Computed values

With PBEsol ΔSCF on r2SCAN geometries, we obtain for the magnesium-sodium pair (Mg_Si–Na_i) in α-quartz SiO2 (charge -1, atom: Mg with 4 O at 1.84 to 1.94 Å and 1 Na at 2.63 Å, part of the defect) (remark: such values missed their lab check, which had only other elements; the frozen core may make Mg's shifts 10 to 20% too large) a Mg 2p core-level binding energy shift relative to substitutional Mg on the Si site in charge state -2 of 1.29 eV. With PBE0-D3(BJ) on r2SCAN+rVV10 geometries, we obtain for the reaction Ge-Ge + NH3 → Ge-NH2 + H-Ge of one molecule with one Ge-Ge bond in GeSe (amorphous) (at one 2.5 Å bond picked for a low transition state, with the attacked Ge bonded to 4 Ge, and the leaving Ge to 3 Se and 1 Ge at angles of 92°, 93° and 148° to the bond) (remark: a learned potential made the glass) a calculated zone-center band gap of the bare supercell before adding the molecule of 1.97 eV, a calculated HOMO–LUMO gap of the reactant-complex cell at Γ of 1.92 eV and a calculated cell bandgap at the Γ point after the reaction of 2.05 eV. Calculations on scandium-doped tetragonal ZrO2 (space group P42/nmc) with Sc on 12.5% of its cation sites and compensating vacancies on 3.12% of its O sites (epitaxially strained to the (111) plane of the polar phase at 0% biaxial strain, in its own lowest-energy orientation, single Zr28Sc4O62 SQS) with r2SCAN+rVV10 yield a CN_eff(Sc) of 6.3, a mean bond length of scandium atoms of 2.155 Å, a CN_eff(Zr) of 6.8, a mean bond length of zirconium atoms of 2.158 Å, a CN_eff(O) of 3.5 and a mean bond length of oxygen atoms of 2.158 Å. Calculations on the reaction N-H* + N-Si(NH2)3* → (N)2Si(NH2)2* + NH3 (condensation; following N-H* + SiCl4 → N-SiCl3* + HCl and then N-SiCl3* + NH3 → N-SiCl2(NH2)* + HCl and then N-SiCl2(NH2)* + NH3 → N-SiCl(NH2)2* + HCl and then N-SiCl(NH2)2* + NH3 → N-Si(NH2)3* + HCl; the grafted Si is bonded to one NH of the surface) on β-Si3N4(0001) with NH2 at 6.0 × 10¹⁴ cm⁻² and NH at 6.0 × 10¹⁴ cm⁻² (1.50 nm² supercell) with rev-vdW-DF2//r2SCAN+rVV10 (remark: not checked against measurements) yield an E(separated products) − E(initial state) of 0.54 eV. Calculations on an O atom (bonded to 2 In and 2 Zn; 3.43 Å from the defect) at an O vacancy holding one H (charge -1; as H on metal; the missing O was bonded to 1 In and 2 Zn; nearest metals Zn at 1.6 Å, Zn at 1.8 Å, In at 1.8 Å, In at 2.8 Å and Zn at 2.8 Å) in amorphous In-Ga-Zn-O (In:Ga:Zn = 1:1:4) with LAK on r2SCAN geometries (remark: such values missed their lab check; a learned potential made the glass; metals trap two of the electrons, and in HSE06 such forms are almost never as stable as charge +1) yield a ¹⁷O quadrupole coupling constant (C_Q) of -2.85 MHz. Calculations on a surface F atom (bonded to Al; accepting an H bond from O; level with the adsorbate-free surface's top heavy atom) beside intact adsorbed acetic acid on AlN (0001) face with adsorbed fluorine (F/top-layer Al atomic ratio = 0.75) (θ = 1.00 nm⁻²) with HSE06 ΔSCF on r2SCAN+rVV10 geometries (remark: its lab check passed, but had no case like this; the slab has an unscreened polarization field; the slab's own field lowers the top's lines by roughly 0.55 eV against the substrate's; a bond of the surface opens) yield a BE(F 1s) relative to E_vac of the surface prior to adsorption (single-line experimental calibration) of 691.55 eV. With r2SCAN+rVV10, we obtain for the etch step H2O2(g) → H2O (near the surface, with no covalent bond to it) + O (on the site's neighbour Si and a further Si), with the surface's Si-Si parted (the first reaction of H2O2 near the Si-Si back bond of (*Si)2(*SiH)SiH; biaxially strained by -2%) on (100) silicon with a 2×1 dimer reconstruction and every dimer atom singly H-terminated (1.14 nm² surface cell) (remark: a structure isn't fully relaxed) a change in outward dipole moment per cell from the initial surface to the adsorbed products of -0.38 e Å. Calculations on vacancy-compensated La-doped Hf0.5Zr0.5O2 in the antipolar Pbca structure, 12.5% La on cation sites, 3.12% V_O on O sites (epitaxially strained to the (111) plane of the polar phase at -2% biaxial strain, in its own lowest-energy orientation, single Hf14Zr14La4O62 SQS) with GGA-PBEsol (remark: not checked against measurements) yield a minimum pseudocubic lattice parameter of 5.035 Å, a pseudocubic lattice parameter bpc, with apc ≤ bpc ≤ cpc of 5.135 Å and a largest pseudocubic lattice parameter of 5.249 Å.